Simulation summary

formula; case; method; remark; vertical level above valence band of amorphous InGa3Zn2O8 (charge -1 to -2) [eV]; relaxation energy after the vertical transition (charge -1 to -2) [eV]; mass-weighted displacement ΔQ between the charge states (-1/-2) [amu^½ Å]
oxygen interstitial close to the amorphous Al2O3/amorphous InGa3Zn2O8 interface; a-Al2O3 side, 5.4 Å from interface 1, nearest neighbors 1 Al and 1 O (q = 0), 3 Al (q = -2); DFT-HSE06; "one site in one model; a metastable level; this method missed its lab check; includes rebonding"; 3.74; 2.46; 10.0